{"compound": "amorphous InGaZnO4", "system": "Ga atom (neighbours O at 1.81, 1.83, 1.89 and 1.89 Å; nearest metal In at 2.98 Å; 2.45 Å from the defect) at an O vacancy (charge +2; the missing O was bonded to 2 In and 1 Zn; nearest metals In at 2.2 Å, Ga at 2.4 Å, Zn at 2.7 Å, Ga at 3.0 Å and In at 3.0 Å)", "method": "LAK on r²SCAN geometries", "remark": "such values missed their lab check; a learned potential made the glass", "gallium-71 quadrupolar coupling C_Q [MHz]": -22.9, "ηQ": 0.39}
{"compound": "Zn substituting for Al at the Σ3 (112)[1-10] symmetric tilt grain boundary in CsCl-type RuAl", "system": "1.15 solute atoms per nm²", "method": "PBEsol + Landauer transport", "remark": "the same calculation in r2SCAN missed its lab check on pure metals' clean boundaries; may not be converged", "solute-induced increase in specific grain boundary resistance [fΩ m²]": 0.018, "ASR (area-specific resistance) [fΩ m²]": 0.640, "mean electron reflection probability [%]": 46.6, "Landauer conductance divided by cross-sectional area [×10¹⁵ S/m²]": 0.7285}
{"compound": "Ba₃Ga₂Al₃", "space_group": "P6₃/mmc, #194", "system": "r2SCAN-optimized geometry", "method": "LAK", "average Fermi velocity [×10⁵ m/s]": 4.49}
{"compound": "gas-phase dissociative ionization e⁻ + AlMe2(StBu) → AlMe(StBu)⁺ + CH3 + 2 e⁻", "method": "ωB97M-V//ωB97X-D3(BJ)", "remark": "not checked against measurements", "reaction threshold energy from thermochemistry at 0 K [eV]": 9.44}
{"compound": "an adlayer of C6H6 on Si-terminated hexagonal MoSi2(10-11)", "system": "1.78 nm² cell", "method": "optB88-vdW//rev-vdW-DF2", "remark": "not checked against measurements", "E_ads per adsorbate at 0.6 nm⁻² (average, negative = bound) [eV]": -0.60, "E_ads per adsorbate at 1.1 nm⁻² (average, negative = bound) [eV]": -0.61, "E_ads per adsorbate at 1.7 nm⁻² (average, negative = bound) [eV]": -0.63, "E_ads per adsorbate at 2.2 nm⁻² (average, negative = bound) [eV]": -0.65, "E_ads per adsorbate at 2.8 nm⁻² (average, negative = bound) [eV]": -0.63, "E_ads per adsorbate at 3.4 nm⁻² (average, negative = bound) [eV]": -0.64}
{"compound": "monoclinic HfO₂", "system": "La dopant on a Hf site, defects of charge -1 at 1×10²⁰ cm⁻³, 300 K, single-mode relaxation time approximation, no scattering by free electrons or holes", "method": "PBEsol (partly with r²SCAN force constants) + T-matrix and Boltzmann transport", "remark": "the same calculation in r2SCAN missed its lab check on dopants that give free carriers; the defect's scattering is probably a little low; the host's anharmonic force constants fit less well than usual", "phonon frequency at 50% cumulative lattice thermal conductivity [THz]": 2.1, "mean free path below which phonons carry 50% of the heat [nm]": 38}
{"compound": "amorphous Al2O3 with 7.2 OH per nm²", "system": "bis(ethylbenzene)molybdenum adsorbed on a full inhibitor layer of butylphosphonic acid (bound by BuPO3H2 + OH* → PC4H10O3* + H2O; 5.4 per nm²), 1.11 nm² cell, gas at 10 Pa", "method": "transition-state theory on optB88-vdW//r²SCAN+rVV10", "remark": "not checked against measurements; crowded by its periodic images; one patch of a glass that a learned potential made; the reference layer relaxed to a lower form; the slab has a lower form; with estimated vibrations", "log10(θ) at adsorption-desorption equilibrium for the intact molecule, 250 °C, reactions ignored": -4.8}
{"compound": "gas-phase reaction AsH2(OtBu) → AsH2(OH) + Me2C=CH2", "method": "ωB97M(2)//PBE0-D3(BJ)", "remark": "not checked against measurements", "reaction enthalpy at 298 K [kJ/mol]": 66.5}
{"compound": "tetragonal (P42/nmc) ZrO2 with Gd on 12.5% of the cation sites and Nb on 12.5% of the cation sites", "system": "stress-free, one quasi-random Zr24Gd4Nb4O64 cell", "method": "r²SCAN+rVV10", "remark": "not checked against measurements", "mean optical dielectric constant": 5.10}
{"compound": "Si", "space_group": "Fd3̄m, #227", "system": "Fe_Si at the 90° Shockley partial, Burgers vector 1/6⟨112⟩, line along ⟨110⟩, glide plane (111), core structure: glide set, with the double-period reconstruction, one defect per 15.4 Å of line", "method": "dielectric-dependent r²SCAN hybrid on r²SCAN geometries", "remark": "the same calculation in r2SCAN missed its lab check", "dislocation binding energy of the defect with charge -1, positive if attractive [eV]": 0.92}
{"compound": "bare W(110)", "system": "reaction Mo(CO)6 → Mo(CO)5* + CO* at a full inhibitor layer of pyridine (bound by pyridine → C5H4N* + ½ H2; 4.7 per nm²), less one molecule per cell,, 1.48 nm² cell, gas at 10 Pa", "method": "transition-state theory on optB88-vdW//r²SCAN+rVV10", "remark": "not checked against measurements; from a constrained structure, not a true saddle; other bonds change too; the inhibitors move aside, over an unknown barrier; the top may be a constrained point on the way into the layer; with estimated vibrations", "log10(r_net / s⁻¹) per site at 150 °C, competing reactions neglected": 1.3, "log10(r_net / s⁻¹) per site at 250 °C, competing reactions neglected": 0.5, "log10(r_net / s⁻¹) per site at 350 °C, competing reactions neglected": 0.0}
{"compound": "zircon-type ZrSiO₄", "system": "oxygen–silicon divacancy, ground-state configuration in each charge state", "method": "r²SCAN", "remark": "not checked against measurements", "lowest of the three principal elastic dipole components, charge -2, Fermi level pinned to the VBM (positive = lattice dilation) [eV]": 4.2, "median eigenvalue of Pij for q = -2 and EF = Ev (positive = lattice expansion) [eV]": 6.7, "highest principal component of the elastic dipole tensor, P_max (charge state -2, Fermi level at the valence band maximum, positive for expansion of the host) [eV]": 15.5}
{"compound": "chlorine at the coincidence-lattice interface of iridium (111) with the tantalum-terminated (0001) face of WC-type TaN", "system": "on the most loosely packed Ir site, 1.02 nm²/solute, 16:13 matched surface cells, rotated 13.9°, TaN strained by 2.7%/2.7%", "method": "r²SCAN", "remark": "not checked against measurements; an idealized interface, with no sites tried inside the TaN", "segregation energy ΔE_seg from a bulk Ir substitutional site (negative if bound) [eV]": -1.12}
{"compound": "α-quartz SiO₂", "space_group": "P3₂21, #154", "system": "C dopant on an O site, charge 0, spin 1, about C1 symmetry, nucleus: O with 2 Si at 1.60 to 1.61 Å, 2.77 Å from the atom with the most spin", "method": "r²SCAN on HSE06 geometries", "remark": "in a test radical the isotropic part was over 25% off the all-electron value", "isotropic ¹⁷O hyperfine constant A_iso [MHz]": -5.84, "A_dip(¹⁷O) (A∥ = A_iso + 2A_dip) [MHz]": -1.89}
{"compound": "gas-phase dissociation Se(OEt) → Se + OEt", "method": "r²SCAN-D4//ωB97X-D3(BJ)", "remark": "not checked against measurements; a structure keeps a stray imaginary mode", "bond dissociation energy at 0 K [eV]": 2.33}
{"compound": "surface reaction Al(CH₃)₂Cl₂(a) → Al(CH₃)Cl₂(a) + CH₃(a) over Al-terminated TiAl(110) (γ phase)", "method": "harmonic transition-state theory on rev-vdW-DF2", "remark": "this method missed its lab check on barriers; no saddle was found on the path", "log10 of the forward rate coefficient in s⁻¹ at 200 °C": 6.4, "log10 of the forward rate coefficient in s⁻¹ at 300 °C": 7.3, "log10 of the forward rate coefficient in s⁻¹ at 400 °C": 8.0, "log₁₀(k_−1/s⁻¹), reverse step, per site with θ = 1 for each reacting adsorbate, T = 300 °C": 5.2}
{"compound": "amorphous form of AlF₃", "system": "top Al atom (originally bonded to 5 F) carrying 3 HCOO (the surface has 3 F fewer), 1.39 nm² supercell", "method": "r²SCAN+rVV10", "remark": "one site of one small amorphous model", "atoms-in-molecules (AIM) Bader charge of Al [e]": 2.62, "combined Bader charge of the ligands [e]": -2.55, "Al atom outward displacement [Å]": -0.09, "minimum bond length of the Al atom to the surface [Å]": 1.78, "number of bonds still linking the Al atom to the surface": 2}
{"compound": "gas-phase dissociative ionization e⁻ + PH2(SiMe3) → PH(SiMe3)⁺ (rearranged) + H + 2 e⁻", "method": "B2GP-PLYP-D3(BJ)//ωB97X-D3(BJ)", "remark": "not checked against measurements", "reaction threshold energy from thermochemistry at 0 K [eV]": 10.57}
{"compound": "Mg-Hf co-doped wurtzite GaN with 8.33% Mg and 8.33% Hf on the cation sites", "system": "(0001) film, +2% biaxial strain, one Ga₄₀Mg₄Hf₄N₄₈ SQS, single-domain", "method": "r²SCAN+rVV10", "remark": "not checked against measurements", "piezoelectric tensor element e33 [C/m2]": 1.59, "piezoelectric tensor element e31 [C/m2]": -0.33, "piezoelectric tensor element e15 [C/m2]": -0.19, "e31,eff of a substrate-clamped thin film [C/m2]": -0.88}
{"compound": "amorphous phase of In-Ga-Zn-O with 10:1:1 cation stoichiometry", "system": "In atom (bonded to 6 O; 2.72 Å from the defect) at interstitial H (charge -1; as a hydroxyl; nearest metals In at 2.6 Å, Ga at 2.7 Å, In at 2.7 Å, In at 3.1 Å and Zn at 3.2 Å)", "method": "HSE06 on r²SCAN geometries", "remark": "such values missed their lab check, which had only other elements; a learned potential made the glass; metals trap two of the electrons, and in HSE06 such forms are almost never as stable as charge +1; includes a lasting rearrangement of the glass; the sign means little, as η is near 1", "¹¹⁵In NQCC (C_Q) [MHz]": -120}
{"compound": "hydroxylated ZrO₂(1̄11) in the monoclinic phase, with 4.5 bridging OH/nm²", "system": "H2O adsorbed on a full inhibitor layer of butylphosphonic acid (bound by BuPO3H2 + OH* → PC4H10O3* + H2O; 4.5 per nm²), surface cell area 1.33 nm²", "method": "transition-state theory on rev-vdW-DF2//r²SCAN+rVV10", "remark": "r2SCAN+rVV10 missed its lab check on layers' densities and losses; the reference surface relaxed to a lower form", "Arrhenius activation energy for molecular desorption (250 °C) [eV]": 0.25, "log10 of the rate constant for non-dissociative desorption in s⁻¹ at 150 °C": 11.9, "log10 of the rate constant for non-dissociative desorption in s⁻¹ at 250 °C": 12.5, "log10 of the rate constant for non-dissociative desorption in s⁻¹ at 350 °C": 12.9, "log10 of the rate constant for non-dissociative desorption in s⁻¹ at 450 °C": 13.1}
{"compound": "interstitial H near the interface of amorphous HfO2 on amorphous InGaZn4O7", "system": "3.4 Å into the amorphous InGaZn4O7 from interface 1, bonded to 1 O at charge +1, bonded to 2 Zn at charge -1", "method": "TASK", "remark": "one site in one model; one charge is only metastable; a charge may be bound only by the small cell; the same calculation in HSE06 missed its lab check", "E(+1/0) − EV, with EV of amorphous InGaZn₄O₇ [eV]": 4.59}
{"compound": "Ir(111)-(2×2) with 0.25 ML of O in fcc sites", "system": "C atom (in C2H5; bonded to 3 H and C; one of 2 alike) of reacted GaEt3 (split into C2H5Ga (on Ir and O), C2H5 (on O) and C2H5 (on Ir)), 0.98 nm⁻² coverage", "method": "PBEsol ΔSCF on r²SCAN+rVV10 geometries", "remark": "its lab check passed, but had no case like this; other products may be lower", "EB(C 1s) (EF = 0, calibrated to one experimental line) [eV]": 283.52}
{"compound": "Mo(110) with half a monolayer of O adsorbed at three-fold hollows in a (2×1) pattern", "system": "surface Mo atom (bonded to O and 10 Mo, and to C of the adsorbate; 1.0 Å below the adsorbate-free surface's top heavy atom) beside intact adsorbed Mo(CO)6, 0.89 nm⁻² coverage", "method": "r²SCAN+rVV10", "remark": "at best metastable, as a reacted form is lower", "r(Mo-O) [Å]": 2.11, "min. Mo-Mo bond distance [Å]": 2.65, "length of the longest molybdenum–molybdenum bond [Å]": 3.29, "Mo–C(ads) bond length [Å]": 2.02}